WN (tungsten nitride) (Pm-3m), vanadium substitutional on tungsten
functional: RPBE on r2SCAN geometries
remark: not checked against measurements
solution energy (against bulk V and bulk W): -0.63 eV

CoSi (P213), He trapped at a vacancy of Co, He next to 7 Si and 6 Co
functional: PBEsol on rescaled r2SCAN geometries
remark: not checked against measurements
binding energy of interstitial He to the vacancy (positive if they attract, without zero-point energy): 3.70 eV
binding energy of interstitial He to the vacancy (positive if they attract, with zero-point energy from r2SCAN): 3.69 eV

Mn replacing Ti at the (131) twin boundary in C54-phase TiSi2, solute coverage of one atom per 0.73 nm², a < b < c setting
functional: r2SCAN
remark: not checked against measurements
Rice-Wang change in the work of separation per solute atom (negative if embrittling) (solute left where the cleavage finds it): -0.36 eV
change in the work of separation per area (solute left where the cleavage finds it): -0.08 J/m²
free-surface segregation energy from a substitutional site in bulk TiSi2 (negative if bound) (solute left where the cleavage finds it): -0.66 eV

In0.5Ga0.5As(110) surface carrying 16.5 adsorbed chlorine atoms per nm², with no adsorbates beforehand, reaction 1/2 Cl2(g) → Cl(surface), periodic surface cell, 1.46 nm² in area
functional: rev-vdW-DF2//r2SCAN+rVV10
remark: r2SCAN+rVV10 missed its lab check on metals; a rebuilt layer, which a real surface needn't reach; the alloy is an ordered stand-in
mean reaction energy (from zero up to this coverage): -1.44 eV
mean reaction energy (from 12.3 per nm² up to this coverage): -1.17 eV

O-covered Mo(110) (0.50 ML, threefold sites, 2×1), Si atom (in SiH3; bonded to 3 H, and to O of the surface) of the adsorbed product of the step SiH3(NiPr2) → SiH3* + NiPr2*, adsorption density 0.89 nm⁻²
functional: r2SCAN+rVV10
remark: the product may have lower forms
bond length Si-H: 1.48 Å
bond length Si-O (to the surface): 1.67 Å
height above the adsorbate-free surface's top heavy atom: 1.9 Å

(110) face of bare copper, ordered monolayer of the amine C6H7N (R-NH2 → RNH2*, R = phenyl), 4.46 × 10¹⁴ molecules/cm², 2 per cell
functional: optB88-vdW on rev-vdW-DF2 geometries
remark: not checked against measurements; a thicker slab binds a little more weakly
reaction energy per molecule (from the uncoated surface and the gas, negative if favourable): -1.13 eV

amorphous InGaZnO4 cooled from the melt at 3 K/ps, O atom (of a hydroxyl; neighbours Ga at 1.88 Å (which has 4 O), Zn at 2.09 Å (4 O), Zn at 2.39 Å (4 O); H at 0.974 Å; 0.97 Å from the defect) at interstitial H (charge +1; as a hydroxyl; nearest metals Zn at 2.6 Å, Ga at 2.6 Å, Zn at 2.7 Å, In at 2.8 Å and In at 3.2 Å), 1 eV line broadening, absolute energy scale set by the measured peak of ZnO
functional: LAK with a full core hole on r2SCAN geometries
remark: such values missed their lab check; a learned potential made the glass; includes a lasting rearrangement of the glass
onset of the O K-edge absorption (where the cross-section reaches 0.25 Mb): 533.85 eV
centroid of the O K-edge absorption (over 528 to 548 eV): 539.41 eV
peak energy of the O K-edge absorption (1st of 2 peaks): 536.1 eV
peak energy of the O K-edge absorption (2nd of 2 peaks): 540.7 eV

hydroxylated (101) face of α-cristobalite SiO2 with 4.9 OH nm⁻² present as single silanols, band of the antisymmetric Hf-Cl stretch of Cl bonded to Hf (one mode per cell) at the reacting site after the step Sn-O-H* + HfCl4 → Sn-O-HfCl3* + HCl (earlier: SnCl4 binds at O-H and loses Cl as HCl, then H2O replaces the grafted group's Cl with OH, releasing HCl (three times)), computational cell 1.6 nm² in area
functional: rev-vdW-DF2
remark: the product may have lower forms
mean length of the stretching bonds: 2.395 Å